At the MACE-MPA-0 (machine-learned potential) level, La4IrRh3Au2 [Cm] shows a G_Hill of 23.34 GPa, a VRH-averaged elastic modulus E of 63.90 GPa, a maximum zone-centre vibrational frequency of the computational cell of 139.4 1/cm, a ΔH_mix relative to La2Rh2Au (Cmmm) and La2Ir2Au (Cmmm) of 0.101 meV per atom, a Poisson's ratio (Hill) of 0.369 and a longitudinal sound velocity v_l (polycrystalline) of 3.313 km s⁻¹.
At the GAM level, Au at the Ni position (Au_Ni) in NiCuGa4 [Fmmm] (1 in 4) shows a density of states within about 0.4 eV of the Fermi energy of 0.406 states/eV per atom.
According to DFT-LDA, a sheet of Bi2Sb2STe5 [P2/m] (2 layers) has an electron affinity (EA) of 4.6 eV.
According to r²SCAN, the (010) surface of Ca2MgPd2 [Immm] (11.7 Å film) has a surface energy of 1.0 J/m^2.
According to GGA-PBEsol, Ga6P5As [P31m] has a calculated energy band gap of 1.2 eV.
According to r²SCAN, Ge at the Ga position (Ge_Ga) (site 4 of 5) in Ga5Al3N5P3 [P3m1] (1 in 15) has a lattice constant a of 3.405 Å, a lattice constant c of 22.63 Å, a mean dopant-site bond length (CN = 4) of 2.154 Å and a relative change in volume per atom of 0.585 %.
At the GGA-PBEsol level, the (100) surface of Au2Cu2SnSb [I4mm] (8.3 Å film) (remark: doubtful) shows a density of states within about 0.2 eV of the Fermi energy of 0.341 states/eV per atom.
At the r²SCAN level, Zn at the Al position (Zn_Al) (next to 8 Al, 2 Nb, 1 Ta and 1 W) in TaNbWAl9 [Fmm2] (1 in 27) shows a substitutional energy of -0.1 eV.